With BLYP, we obtain for NiAs-type magnesium telluride [P63/mmc] (remark: doubtful: it includes the strain energy of another functional's geometry) a total-energy difference E − E_R3m of 195.4 meV/atom.
With HSE06, we obtain for Ta2GaC MAX phase [P63/mmc] (remark: doubtful: it includes the strain energy of another functional's geometry) a total-energy difference E − E_R3m of -1.88 meV/atom.
Calculations on rocksalt indium monoselenide [Fm-3m] with r2SCAN+D4 (remark: doubtful) yield a total-energy difference E − E_R3m of 109.0 meV/atom.
With SevenNet-0 (machine-learned potential), we obtain for strontium carbonate [C2/m] a total-energy difference E − E_R3m of 4.14 meV/atom.
With PBEsol, we obtain for cubic SnHfO3 (remark: doubtful: two programs disagree under PBEsol) a total-energy difference E − E_R3m of 130.3 meV/atom.
Calculations on cubic GeTe [Fm-3m] with RPA@r2SCAN (remark: doubtful: it includes the strain energy of another functional's geometry) yield a total-energy difference E − E_R3m of 48.36 meV/atom.
Calculations on Mo2GaC MAX phase with PET-OMAD-S (machine-learned potential) yield a total-energy difference E − E_R3m of -3.09 meV/atom.